formula; space group; method; electronic part of the relative permittivity at the r²SCAN level
cesium tantalum sulfide (CsTaS3); Cmc21, no. 36; r2SCAN; 5.65
AlIn3Sb2As2; C2, no. 5; r2SCAN; 12.40
VBO4; I-4; r2SCAN; 3.43
BaWS4; Pnna; r2SCAN; 4.67
Be2SiC2; P42/nmc, no. 137; r2SCAN; 6.89
Mg2Sr2Li2SiTe3; Pm, no. 6; r2SCAN; 6.81
tetragonal InLiO2; -; r2SCAN; 3.97
dysprosium beryllium aluminum arsenide (Dy4Be3Al3As9); P-3m1, no. 164; r2SCAN; 12.17
ordered Mg0.9375Zn0.0625S; P-42m, no. 111; r2SCAN; 3.85
Sr2Si2H7; P-3, no. 147; r2SCAN; 4.27
La3IrO6; R-3; r2SCAN; 5.07
SnGaInZnAs2P2; P-421m, no. 113; r2SCAN; 11.21
InGaS2; Pmn21; r2SCAN; 7.42
Al4GaNa8HSi6BO26F; P1, no. 1; r2SCAN; 2.25
calcium magnesium sulfide (Ca4MgS5); I4/m, no. 87; r2SCAN; 4.69
Mo2O5(SO4); P-1; r2SCAN; 4.41
NbTlK3O3F3; R3c, no. 161; r2SCAN; 2.76
kesterite-type ZnCu2SiTe4; -; r2SCAN; 11.05
CdMgGe2N4; Pc, no. 7; r2SCAN; 5.20
InSiAsO6; P312, no. 149; r2SCAN; 3.68
GaInCd2Ge2N6; P21, no. 4; r2SCAN; 6.43
CsK2TlNbO3F3; I4mm; r2SCAN; 3.23
Al6AsP5; P31m, no. 157; r2SCAN; 7.52
gallium aluminum selenide (GaAlSe3); Cc, no. 9; r2SCAN; 6.14